Simulation summary

orthorhombic N₂TiZr₃ [Amm2, #38]; r2SCAN meta-GGA; cell volume per atom 15.2 Å³/atom
trigonal CoCuSn₂ [P3̄m1, #164]; HSE06 hybrid DFT; D(E) averaged from about 0.2 eV below to about 0.2 eV above E_F 0.433 states/eV per atom; Fermi velocity averaged over the Fermi surface 8.304 10⁵ m/s
cubic TiW₄Zr [F4̄3m, #216]; DFT (PBEsol); cell volume per atom 17.5 Å³/atom
cubic BaBiHgNa [F4̄3m, #216]; HSEsol; calculated band gap 1.03 eV